Computed values

crystal & space group & system & theory & remark & result \\
\hline
AlFI₂ on Al/Ni-terminated NiAl(110) & - & - & rev-vdW-DF2 & a bond is so stretched that an adsorbate may be little more than its pieces; some starts fell apart, so it may be short-lived & Al–I bond length in the adsorbate 2.49 Å \\
gas-phase ligand exchange SiH2Cl2 + SiH2Cl2 → SiHCl3 + SiH3Cl & - & - & ωB97M-V//ωB97X-D3(BJ) & not checked against measurements & enthalpy of reaction at 298 K -0.3 kJ/mol; molar Gibbs energy change on reaction at 100 °C and a pressure of 1 bar 3.0 kJ/mol; molar Gibbs energy change on reaction at 200 °C and a pressure of 1 bar 3.9 kJ/mol; molar Gibbs energy change on reaction at 300 °C and a pressure of 1 bar 4.7 kJ/mol; molar Gibbs energy change on reaction at 400 °C and a pressure of 1 bar 5.6 kJ/mol \\
InGaZnO4 & P2/m & Zn on Ga's site next to Zn on Ga's site, Ga and Zn ordered in rows, charge +1, spin 3/2, about Cs symmetry, nucleus: O with 3 Zn at 2.00 to 2.01 Å, with the most spin & PBEsol on HSE06 geometries & a mean over unlike nuclei or directions & ¹⁷O Fermi contact term -6.01 MHz; oxygen-17 anisotropic hyperfine constant b, defined by A∥ = a + 2b -11.5 MHz; ¹⁷O quadrupole coupling constant -1.32 MHz; spin density integrated over the atom's Voronoi cell 0.457 electrons \\
the second intermediate in the aqueous oxidation of the Ga-As bond of Ga(OH)2(H2O)-AsH2 (a cluster model of GaAs) by H2O2 & - & 4 further explicit waters, etchant at 1 mol/L, multistep oxidation; at this point: with the bond whole and no new group other than water on the metal after the oxidant has split & B3LYP-D4/C-PCM & - & d(Ga–As) for the bond to the leaving group 2.530 Å \\
α-cristobalite SiO₂(101) surface with 4.9 Si-CH₃ groups per nm² & - & surface C atom (bonded to 3 H, and to W of the adsorbate; 1.2 Å above the adsorbate-free surface's top heavy atom) beside reacted WF6 (split into CH3F5W (with CH3 from the slab, with no bond to the surface) and F (on Si)), coverage 0.61 per nm² & r²SCAN ΔSCF on r²SCAN+rVV10 geometries & its lab check passed, but had no case like this; other products may be lower & C 1s core-electron binding energy (CEBE) from the adsorbate-free substrate's vacuum level on a scale anchored to one measured line 289.54 eV \\
NH₂ adsorbed on Si-terminated tetragonal MoSi₂(112) & - & 1.24 nm² cell & rev-vdW-DF2 & the surface itself rearranges & work function at an adsorbate density of 4.8 nm⁻² 3.35 eV; layer-averaged Bader charge of the adsorbates at a surface density of 4.8 nm⁻² -0.74 e; work function at an adsorbate density of 6.5 nm⁻² 3.00 eV; layer-averaged Bader charge of the adsorbates at a surface density of 6.5 nm⁻² -0.75 e; work function at an adsorbate density of 8.1 nm⁻² 2.84 eV; layer-averaged Bader charge of the adsorbates at a surface density of 8.1 nm⁻² -0.76 e \\
Ga₂O₃ in the amorphous state & - & hydroxyl's O at interstitial H (charge +1) & r²SCAN with a full core hole & such values missed their lab check; a learned potential made the glass; some sites include a lasting rearrangement of the glass & O K-edge absorption centroid (528–548 eV, 1 eV broadening, calibrated to the measured ZnO peak, maximum over 16 sites) 540.06 eV; 1σ spread of the O K-edge absorption centroid over 16 sites 0.20 eV; O K-edge XANES onset energy shift with respect to the same atom in the defect-free host, 16-site average 1.67 eV; lowest value over 16 sites of the oxygen K-edge X-ray absorption onset shift, referenced to the same atom without the defect 0.93 eV; edge-onset shift ΔE in the O K-edge absorption spectrum versus the same atom in the defect-free host, highest of 16 sites 2.73 eV; 1σ(ΔE_onset) for O K-edge absorption over 16 sites 0.45 eV \\
interstitial O in amorphous In-Ga-Zn oxide (In:Ga:Zn = 3:2:1) & - & at a site where it rests at charge 0 as a peroxide ion, with O bonded to In at 2.13 Å, In at 2.27 Å, and O bonded to In at 2.23 Å, In at 2.25 Å, In at 2.34 Å & HSE06 & a learned potential made the glass; not checked against measurements, and a related check on crystals missed; the RPA puts such levels lower in energy; one site in one model & transition level (-2/0) below E_c 1.00 eV \\